Calculated properties

We ran rev-vdW-DF2 on an ordered monolayer of the carboxylic acid C19H38O2 (R-COOH → RCOO* + H*, R = octadecyl, H* on a surface anion) on bare monoclinic WO3(001) (1.84 molecules per nm², 1 per cell) (remark: this kind of calculation missed its lab check; such tilts were far too large; protons moved, so the layer isn't quite the equation's product) and found that its angle between the chain axis and the surface normal is 71 °.
We ran ωB97M-V//ωB97X-D3(BJ) on the unimolecular decomposition of the isolated Cr(CO)3 cation to Cr(CO)2 + CO⁺ (remark: not checked against measurements; spin-contaminated) and found that its dissociation energy at 0 K is 9.67 eV.
We ran rev-vdW-DF2 on an ordered monolayer of the carboxylic acid C7H6O2 (R-COOH → RCOO* + H*, R = phenyl, H* on a surface anion) on bare Cu2O(111) (4.84 molecules per nm², 3 per cell) (remark: this kind of calculation missed its lab check; a non-stoichiometric surface may be more stable; not every molecule is bonded to the surface; protons moved, so the layer isn't quite the equation's product; includes a rearrangement of the surface) and found that its film thickness from the topmost atom of the uncoated substrate to the topmost atom of the monolayer, ignoring hydrogen is 6.2 Å.
When gaseous [WCl5]2 is calculated with PBE0-D3(BJ) (remark: a ground state's spin is unsure), the E_BS(M_S = 0) − E(S = 1) is 1.1 kJ/mol.